HfZrPdS₆ [No. 1] by MS1 (remark: doubtful: it includes the strain energy of another functional's geometry) => energy of mixing ΔE_mix (reference states: Zr₂PdS₆ and Hf₂PdS₆, both in space group P1̄) -1.514 meV atom⁻¹